{"compound": "non-crystalline InGaZnO4 formed by cooling at 3 kelvin per picosecond", "system": "O atom (bonded to 1 In, 1 Ga and 2 Zn at 1.88 to 2.57 Å), sample 8, generated by quenching, no defect introduced", "method": "r²SCAN with semicore states", "remark": "such values missed their lab check; a learned potential made the glass", "¹⁷O quadrupole coupling C_Q (eQV_zz/h) [MHz]": 3.89}